DFT results

r²SCAN predicts that LaTaN3 (P2_1/c, #14) has an effective electron mass in the b direction of 0.41 m_e, an electron eff. mass (3° off the (100) normal) of 1.2 m_e and an electron m* at 3° relative to the c axis of 12 m_e. r²SCAN gives Li4CaN2 (I4_1/amd, #141) an in-plane electron effective mass m*_ab of 0.36 m_e and a m_e*[001] of 0.30 m_e. r²SCAN gives PbZrO3 (PZO) (P2_1/c, #14) an effective electron mass in the b direction of 0.92 m_e, an electron effective mass m_e* at 8° to [10−1] of 1.1 m_e and an electron effective mass m_e* at 12° to [101] of 1.4 m_e. r2SCAN+rVV10 gives Tl3Ho2ScS6 (C2/m) an electron effective mass in a direction tilted 9 degrees from the perpendicular to the ab plane of 0.81 m_e, an electron effective mass m_e* at 9° from a of 1.0 m_e and an effective electron mass in the b direction of 1.1 m_e. r2SCAN+rVV10 predicts that Cs2RbTlCl4 (P2/m, #10) has an effective electron mass in the b direction of 0.48 m_e, an electron effective mass m_e* at 5° to [101] of 0.58 m_e and an electron effective mass m_e* at 5° to [10−1] of 2.5 m_e. r2SCAN+rVV10 gives NaAuI2 (R-3m, #166) an in-plane electron effective mass m*_ab of 0.87 m_e and a m_e*[001] of 0.17 m_e. r²SCAN predicts that SrGaGeH (P3m1, #156) has an in-plane electron effective mass m*_ab of 0.20 m_e and a m_e*[001] of 0.90 m_e. r²SCAN gives ordered NaMgSb0.5P0.5 (P4mm, #99) an in-plane electron effective mass m*_ab of 0.28 m_e and a m_e*[001] of 0.45 m_e. r2SCAN+rVV10 predicts that C3H12CuN2O9S (P-1, #2) has an electron effective mass m_e* at 5° to [1−10] of 41 m_e. r2SCAN+rVV10 gives CsRbNaBi (P-3m1, #164) an in-plane electron effective mass m*_ab of 0.12 m_e and a m_e*[001] of 0.18 m_e. r²SCAN gives RbH2BrF8 (C2/m, #12) an electron m* (∥ a) of 13 m_e and an effective electron mass in the b direction of 20 m_e. r2SCAN+rVV10 gives K3NpPu3S8 (R-3m, #166) an in-plane electron effective mass m*_ab of 2.5 m_e.